Calculated properties

Within r2SCAN+D3(BJ)-ATM, the (100) surface of SrTcO3 (C2/m) (12.2 Å film) is found to have an ionization potential of 3.61 eV. Within HSE06 hybrid DFT, a FePtSc2(110) slab (P4/mmm, tetragonal) (6.7 Å thick film) is found to have an electronic density of states near the Fermi level (within about 0.2 eV) of 0.499 states/eV per atom, a degree of spin polarisation around EF of -10.51 % and a largest local magnetic moment (spin contribution) of 2.779 Bohr magnetons. a F6KOs(11-20) slab (R-3, rhombohedral) (3.8 Å thick film) was studied in optPBE-vdW, where its ionization potential equals 7.27 eV. Within PET-OMat-S (machine-learned potential), CdHg4Se4Te (I-4m2, tetragonal) is found to have a V/N of 31.8 A^3/atom. Within HSE06 hybrid DFT, the (100) surface of Zr4CoNi (I422) (6.3 Å film) (remark: doubtful: it includes the strain energy of another functional's geometry) is found to have a surface energy per unit area of 1.94 J/m^2. A nanosheet of As4S3Te3 was studied in GGA-PBEsol, where its theoretical maximum gap around the Fermi energy equals 0.849 eV and its theoretical ε(lowest unoccupied) − ε(highest occupied) equals 0.849 eV. a Ca2Cu3(11-20) slab (P-3m1, trigonal) (8.2 Å thick film) was studied in GGA-PBEsol, where its vacuum work function equals 3.38 eV. Within r2SCAN meta-GGA, the point defect Ti(Bi) in Bi2O12S3 (C2/c, monoclinic) (1 of 4 replaced) (remark: doubtful: differences from other cells or methods may come from unequal k-meshes, smearings or other settings) is found to have a largest local magnetic moment (spin contribution) of 0.801 Bohr magnetons. Al6Ti (C2/m, monoclinic) was studied in HSEsol, where its theoretical energy band gap equals 0.00 eV. Within r2SCAN meta-GGA, the point defect Sn(Ga) (site 1 of 2) in AlGaSb2 (P-4m2, tetragonal) (1 of 6 replaced) is found to have a unit-cell parameter a of 4.390 Å, a cell parameter along the c axis of 18.64 Å, a mean distance between the dopant and its 4 nearest neighbours of 2.864 Å and a relative change in mean atomic volume of 2.658 %. Ge3NTi5 (P6_3/mcm, hexagonal) was studied in HSE12s (remark: doubtful: the average over energy may be far from the value at the Fermi level itself, and can even change the other way), where its electronic density of states near the Fermi level (within about 0.4 eV) equals 0.425 states/eV per atom. a HgC4N2H4Br2(100) slab (C2/m, monoclinic) (17.9 Å thick film) was studied in GGA-PBEsol, where its surface energy per unit area equals 0.05 J/m^2. A nanosheet of CdI2 (P-3m1, trigonal) (2L) was studied in HSE06+D3, where its ionization potential equals 7.00 eV. Within HSE06 hybrid DFT, the neutral point defect Nb(Ta) in Mn3Nb2Ta (P4/mmm, tetragonal) (24-site supercell) is found to have an electronic density of states near the Fermi level (within about 0.4 eV) of 0.230 states/eV per atom. a double perovskite Ba2CdO6Te(110) slab (8.8 Å thick film) was studied in HSE06 hybrid DFT, where its average nearest-neighbour interatomic distance equals 2.116 Å, its extent of the slab's atomic coordinates along the surface normal equals 8.330 Å and its closest atom–atom distance equals 1.853 Å. The point defect Hf(Nb) (3-fold site) in C2GaNb3 (P6_3/mmc, hexagonal) (1 of 24 replaced) was studied in HSEsol, where its electronic density of states near the Fermi level (within about 0.4 eV) equals 0.227 states/eV per atom. S2W3 (I4/mmm, tetragonal) was studied in r2SCAN+rVV10, where its unit-cell parameter a equals 2.918 Å, its cell parameter along the c axis equals 19.46 Å, its ρ equals 12.34 g/cm^3, its average nearest-neighbour interatomic distance equals 2.537 Å and its average distance between S and its 4 nearest neighbours equals 2.446 Å. Ag2SSb2Se5 (Cm, monoclinic) was studied in HSE06 hybrid DFT, where its theoretical energy band gap equals 0.00 eV. Within r2SCAN meta-GGA, the point defect Ge(Al) (site 1 of 5) in Al5N6Sc (P3m1, trigonal) (1 of 20 replaced) is found to have a total spin magnetic moment of the cell of 1 Bohr magnetons and a largest local magnetic moment (spin contribution) of 0.096 Bohr magnetons. Within r2SCAN meta-GGA, the neutral point defect Vac(Sb) (4-fold site) in Ba2Pd4Sb3Sn (P-4m2, tetragonal) (30-site supercell) is found to have an electronic density of states near the Fermi level (within about 0.4 eV) of 0.538 states/eV per atom. Within GGA-PBEsol, a (10-11)-oriented film of Nb2Ni6Ta5 (about 8 Å thick, orientation given in the ordered crystal's axes, with molybdenum in place of the outermost niobium) is found to have a vacuum work function of 4.53 eV. Al6AuCuLa6Si4 (P-62m, hexagonal) was studied in r2SCAN meta-GGA, where its V/N equals 22.4 A^3/atom. H4I2O2Sr (C2/m, monoclinic) was studied in GGA-PBEsol, where its theoretical maximum gap around the Fermi energy equals 4.278 eV and its theoretical ε(lowest unoccupied) − ε(highest occupied) equals 4.278 eV. Within GGA-PBEsol, the neutral point defect Vac(Hf) (3-fold site) in C3GeHf4 (P6_3/mmc, hexagonal) (48-site supercell) is found to have an electronic density of states near the Fermi level (within about 0.4 eV) of 0.217 states/eV per atom.